Crystal	Symmetry	Functional	Result
Ba4O2TeSe	P4mm, tetragonal	r2SCAN+rVV10	density ρ 5.38 g/cm3; ΔE vs. competing phases 21 meV/atom; cohesive energy (E_coh) 5.02 eV per atom
Li3IrTe6	R-3m, rhombohedral	r2SCAN+D4	density ρ 6.18 g/cm3; ΔE vs. competing phases 141 meV/atom; DOS(EF) 0.10 per eV per atom
PbBe2TiO5	R3m, rhombohedral	DFT-r2SCAN	formation energy from the elements -2.62 eV per atom
Re2Co2BeSi	C2/m, monoclinic	DFT-r2SCAN	average volume per atom 11.0 Å^3/atom